- zinc-blende GaAs in F-43m, neutral Ga vacancy, 32-atom cell, Ga-rich: PBEsol (remark: doubtful) formation enthalpy 3.32 eV
- NiHfSi in I-4m2, neutral silicon monovacancy, -0.75% biaxial epitaxial strain on (001) (ordered-phase indexing), 24-atom simulation cell, elemental phases as reference: PBE formation enthalpy 4.19 eV
- Tl3ClBr2 in P-6m2, neutral chlorine monovacancy, -2.4% biaxial epitaxial strain on (0001) (ordered-phase indexing), 24-atom simulation cell, elemental phases as reference: MACE-MPA-0 (machine-learned potential) formation enthalpy 2.15 eV
- ordered W0.5Mo0.5S2 in R3m, neutral sulfur-on-tungsten antisite defect, 24-atom supercell, referenced to the pure elements: PBE+D3(BJ) formation enthalpy 6.29 eV
- Ga3InAl2N3P3 in P31m, neutral phosphorus monovacancy (next to 1 Al and 3 Ga), 36-atom supercell, referenced to the pure elements: PBEsol formation enthalpy 1.27 eV
- TaVC2 in P4/mmm, neutral nitrogen in an interstitial position, 32-atom supercell, referenced to the pure elements: MACE-MPA-0 (machine-learned potential) formation enthalpy 2.80 eV
- Si5C in C2/m, neutral silicon monovacancy (site 3 of 5), supercell size: 24 atoms, chemical potential limit: C-rich: RPBE formation enthalpy 2.77 eV
- ordered ZnS0.5Se0.5 in R3m, neutral selenium-on-sulfur antisite defect, 28-atom supercell, referenced to the pure elements: r²SCAN formation enthalpy 0.25 eV
- Ir4ScLa in F-43m, neutral scandium monovacancy, 24-atom supercell, referenced to the pure elements: PBEsol formation enthalpy 3.05 eV
- SnGeSi in P3m1, neutral silicon-on-tin antisite defect (next to 1 Ge and 3 Si), 24-atom supercell, referenced to the pure elements: PBEsol formation enthalpy -0.01 eV
- Si2CGe in P3m1, neutral germanium-on-silicon antisite defect (site 5 of 6), 36-atom supercell, referenced to the pure elements: PBE formation enthalpy 0.02 eV
- In4P2AsSb in R3m, neutral antimony-on-indium antisite defect (next to 1 P and 3 Sb), 32-atom supercell, referenced to the pure elements: LDA (remark: doubtful) formation enthalpy 1.43 eV
- ordered Hf0.75Zr0.25O2 in Pmm2, neutral oxygen monovacancy (site 3 of 6), 24-atom supercell, referenced to the pure elements: MACE-MPA-0 (machine-learned potential) formation enthalpy 5.89 eV
- TaSi2C3 in P3m1, neutral silicon monovacancy (site 2 of 4), 48-atom supercell, referenced to the pure elements: rev-vdW-DF2 (remark: doubtful: it includes the strain energy of another functional's geometry) formation enthalpy 6.07 eV
- MnInO3 in P6_3/mmc, neutral manganese monovacancy, 30-atom supercell, referenced to the pure elements: r²SCAN (remark: not the ground state; doubtful: it includes the strain energy of another functional's geometry) formation enthalpy 4.88 eV
- MnRb2Te2 in C2/c, neutral manganese monovacancy, 30-atom supercell, referenced to the pure elements: RPBE (remark: doubtful: it includes the strain energy of another functional's geometry) formation enthalpy 1.38 eV
- rock salt indium(II) telluride, neutral tellurium monovacancy, supercell size: 32 atoms, chemical potential limit: In-rich: PBEsol formation enthalpy 0.92 eV
- ZnTe in P63mc, neutral Zn vacancy (site 1 of 3), 36-atom cell, Te-rich: PBEsol formation enthalpy 1.41 eV
- Al5NiPt2Ru2 in P4mm, neutral ruthenium monovacancy (next to 8 Al, 1 Pt and 5 Ru), 40-atom supercell, referenced to the pure elements: SevenNet-l3i5 (machine-learned potential) formation enthalpy 1.31 eV
- Ga2InAl5P6As2 in P1, neutral arsenic-on-phosphorus antisite defect (site 6 of 6), 32-atom supercell, referenced to the pure elements: PET-OMat-S (machine-learned potential) formation enthalpy 0.22 eV
- Al2GaIn3Sb6 in Cm, neutral antimony monovacancy (site 6 of 6), 36-atom supercell, referenced to the pure elements: PET-MAD-S 1.6 (machine-learned potential) formation enthalpy 3.27 eV
- Hg8S3Se3Te2 in P3m1, neutral Se-on-S antisite (site 1 of 3), 48-atom cell, from the pure elements: PET-MAD-S 1.6 (machine-learned potential) formation enthalpy -0.14 eV
- C14 zirconium dialuminide, neutral carbon in an interstitial position, supercell size: 36 atoms, chemical potential limit: Al-rich: WC (remark: doubtful: it includes the strain energy of another functional's geometry) formation enthalpy 1.66 eV
- Zn5MgSe3Te3 in P3m1, neutral hydrogen in an interstitial position, 36-atom supercell, referenced to the pure elements: PBEsol formation enthalpy 0.96 eV
- niobium monophosphide in I4_1md, neutral niobium monovacancy, supercell size: 36 atoms, chemical potential limit: P-rich: PBE (remark: doubtful) formation enthalpy 2.40 eV
- GeBiSbTe4, neutral germanium monovacancy in a sheet, 28-atom supercell, referenced to the pure elements: PET-OMAD-S (machine-learned potential) formation enthalpy 1.40 eV
- Al8GaInAs10 in P1, neutral arsenic monovacancy (site 8 of 10), 40-atom supercell, referenced to the pure elements: PBE formation enthalpy 3.87 eV
- HfGe5N8 in I-4, neutral N vacancy (next to 3 Ge), 28-atom cell, from the pure elements: r²SCAN (remark: doubtful: it includes the strain energy of another functional's geometry) formation enthalpy 2.70 eV
- Hf4ZrN5 in C2/m, neutral H interstitial, 30-atom cell, from the pure elements: PBEsol formation enthalpy 1.26 eV
- SnBiSbTe4 in C2/m, neutral Sn vacancy, 42-atom cell, from the pure elements: LDA (remark: doubtful: it includes the strain energy of another functional's geometry) formation enthalpy 1.60 eV
- SnGeSeTe in Pm, neutral selenium monovacancy (next to 3 Ge), 32-atom supercell, referenced to the pure elements: MACE-MPA-0 (machine-learned potential) (remark: doubtful: it includes the strain energy of another functional's geometry) formation enthalpy 1.95 eV
- AlGa2As3 in Imm2, neutral gallium-on-aluminum antisite defect, 30-atom supercell, referenced to the pure elements: LDA (remark: doubtful: it includes the strain energy of another functional's geometry) formation enthalpy 0.29 eV